Within SevenNet-0 (machine-learned potential), ZrNbPt2Pd4 (P4/mmm) is found to have a lowest optical phonon frequency at Γ (imaginary shown as negative) of 63.35 cm-1.
Within HSE06, BaS (P63/mmc) (+2.25% shear strain between [0001] and [11-20]) is found to have a theoretical band-gap energy of 2.85 eV. As measured, unstrained BaS (rock salt, Fm-3m) has a band gap of 3.78 eV (indirect).
Hf2TiPd4P4 (Pm) (uniaxially strained by -0.75% along [001]) was studied in HSE06, where its theoretical band-gap energy equals 0.00 eV.
TiCo6Si5 (Cmmm) (P = 3 GPa) was studied in PBEsol, where its mean atomic volume equals 10.6 A^3/atom.
Within GLLB-SC, TlAsP2S6 (P21) (remark: doubtful) is found to have an electron effective mass of 0.75 mₑ.
Within r2SCAN, Zr2CoGe2 (C2/m) (at 20 GPa) is found to have a first-shell Co bond distance (max.) of 2.362 Å and a ΔV/V_0 of -9.836 %.
SrCaMg2Cu4 (P4/mmm) (uniaxially strained by +2% along [100]) was studied in r2SCAN, where its mean atomic volume equals 19.8 A^3/atom.
VFeGaC (P63mc) was studied in PBEsol+DMFT, where its largest persistent d-electron local moment in the paramagnet equals 0.765 μ_B, its instantaneous d-shell moment (maximum over sites) equals 1.841 μ_B and its quasiparticle mass enhancement factor m*/m_b equals 1.765.
NbAu2 (Fd-3m) was studied in revTPSS, where its mean density of states in a window of roughly ±0.2 eV centred on E_F equals 1.736 states/eV per atom.
NiPdSn8 (C222) was studied in LAK (remark: doubtful: it includes the strain energy of another functional's geometry), where its ΔH_f equals 0.11 eV/atom.
Sn2SSe3 (P3m1) was studied in rev-vdW-DF2, where its ΔH_f equals -0.16 eV/atom.
Sr6Pt2Au (P-31m) ((0001) plane strained biaxially by +2.4%) was studied in PBEsol, where its mean atomic volume equals 38.3 A^3/atom.